a 6-atom Fe cluster on bare Si(100), with buckled dimers (p(2×2)), lowest form found, unreacted with the surface by rev-vdW-DF2 (remark: the same calculation in r2SCAN+rVV10 missed its lab check; an atom lies within the surface; the lowest form lies wholly beneath the top layer; includes a change of depth between the clusters; a larger cell may hold a lower, longer shape; rests on an intact structure that is metastable against reacting with the surface; a cluster reacted with the surface in this method; its magnetic state differs between methods; the flat form isn't level) => energy to split into adsorbed clusters of 3 and 3 atoms 2.54 eV